Simulation summary

AlPtO$_4$ [#109], 600 K; r2SCAN; size of cubic forces relative to harmonic forces in per cent for classical thermal motion: 16; percentage share of four-phonon interactions in the scattering of heat-conducting phonons: 4; coherence contribution to lattice thermal conductivity in percent: 3
I2O5 [P21/c], at 300 K; r²SCAN+rVV10; size of cubic forces relative to harmonic forces in per cent for classical thermal motion: 15; percentage share of four-phonon interactions in the scattering of heat-conducting phonons: 11; coherence contribution to lattice thermal conductivity in percent: 31